- In2AsSb (P1), neutral V_Sb (site 2 of 2), pure-element reservoirs, 32-atom supercell: r2SCAN meta-GGA formation energy 2.58 eV